Simulation summary

| crystal | system | functional | remark | isotropic hyperfine interaction with the ²⁹Si nucleus [MHz] | anisotropic ²⁹Si hyperfine constant b (A∥ = a + 2b) [MHz] |
|---|---|---|---|---|---|
| 4H-silicon carbide | complex formed by magnesium replacing silicon and interstitial oxygen, 4H polytype, charge +1, spin 1/2, on the quasi-cubic site of Si, about C1 symmetry, nucleus: Si with 4 C at 1.86 to 1.88 Å, 1.86 Å from the atom with the most spin, the lower in isotropic coupling's size of 2 such | PBEsol on HSE06 geometries | the isotropic part lacks core polarization | 16.2 | 0.28 |